Pt3SeS3Te2 in P3m1, -1.2% biaxial strain in the (0001) plane by HSE06+D3(BJ) => density of states within about 0.2 eV of the Fermi level 0.245 states/eV per atom, energy relative to the unstrained cell 3.697 meV/atom, mean in-plane stress, positive in tension -2.693 GPa